H/Ge(110), reaction Cl(g) + H* → HCl(g) (abstraction by a radical) at a surface Ge atom, 1.36 nm² supercell by HSE06-D3(BJ)//r²SCAN+rVV10 with a CCSD(T) cluster correction (remark: r2SCAN+rVV10 missed its lab check on barriers; no saddle was found) -> overall reaction barrier, maximum energy rise from any state to a subsequent state, including product desorption 0.17 eV
the aqueous reaction CH3C(O)OOH + Ge(GeH3)(OGeH3)3 → CH3COOH + Ge(OGeH3)4, undissociated molecules at 1 mol/L in pure water, no explicit solvent by ωB97M-V/C-PCM//B3LYP-D4 (remark: checked against only a few measurements) -> ΔG_rxn at 25 °C -368.2 kJ mol⁻¹